manganese iridium silicide (MnIrSi) (space group P-62m, hexagonal) was studied in r2SCAN meta-GGA, where its saturation magnetisation μ_0M_s equals 1.09 T and its DOS spin polarization at E_F equals -38 %.

Within r2SCAN meta-GGA, sodium cerium osmium hydride (NaCeOsH6) (space group F-43m, cubic) is found to have a saturation magnetisation μ_0M_s of 0.12 T.

AgCuRuO4 (space group Imma) was studied in r2SCAN+U, where its saturation magnetisation μ_0M_s equals 0.27 T.

the Ba-Cu-In compound Ba3CuIn (space group C2/m, monoclinic) was studied in r2SCAN meta-GGA, where its saturation magnetisation μ_0M_s equals 0.012 T and its DOS spin polarization at E_F equals -49 %.

Within r2SCAN meta-GGA, silver tantalum oxide (AgTa2O6) (space group P4/mmm, tetragonal) is found to have a saturation magnetisation μ_0M_s of 0.096 T and a DOS spin polarization at E_F of -97 %.

the Ni-Rh-Pt compound NiRhPt (space group I4mm, tetragonal) was studied in r2SCAN meta-GGA, where its saturation magnetisation μ_0M_s equals 0.66 T and its DOS spin polarization at E_F equals -51 %.

Within r2SCAN+rVV10, Rb2GdCl5 (space group Pnma) is found to have a saturation magnetisation μ_0M_s of 0.36 T.

Within r2SCAN+rVV10, cesium lanthanum neptunium telluride (Cs3La2NpTe6) (space group C2/m, monoclinic) is found to have a saturation magnetisation μ_0M_s of 0.092 T.

Within r2SCAN meta-GGA, the Mn-V-Al compound Mn2VAl (space group Fm-3m, cubic) is found to have a saturation magnetisation μ_0M_s of 0.88 T and a DOS spin polarization at E_F of 12 %. When it is measured, the saturation moment per atom is 0.455 μB (L2_1).

Within r2SCAN meta-GGA, barium plutonium ruthenium oxide (Ba2PuRuO6) (space group Fm-3m, cubic) is found to have a saturation magnetisation μ_0M_s of 0.16 T and a DOS spin polarization at E_F of 100 %.

Within r2SCAN+U, chromium vanadium oxide (CrV2O4) (space group I4_1/a, tetragonal) is found to have a saturation magnetisation μ_0M_s of 1.25 T.

Within r2SCAN+U, nickel aluminum oxide (Ni2AlO4) (space group Imma, orthorhombic) is found to have a saturation magnetisation μ_0M_s of 0.17 T and a DOS spin polarization at E_F of -100 %.

Within r2SCAN meta-GGA, skutterudite LaFe4As12 is found to have a saturation magnetisation μ_0M_s of 0.039 T and a DOS spin polarization at E_F of -97 %. Experimentally, it has a saturation moment per atom of 0.0071 μB (filled skutterudite, polycrystal).

Mn2Pd6B (space group Fm-3m) was studied in r2SCAN meta-GGA, where its saturation magnetisation μ_0M_s equals 0.85 T and its DOS spin polarization at E_F equals 49 %.

Within r2SCAN meta-GGA, silver manganese selenide (AgMn4Se8) (space group F-43m, cubic) is found to have a saturation magnetisation μ_0M_s of 0.52 T and a DOS spin polarization at E_F of 100 %.

Mo2OCl8 (space group C2/m, monoclinic) was studied in r2SCAN+U+rVV10, where its saturation magnetisation μ_0M_s equals 0.082 T.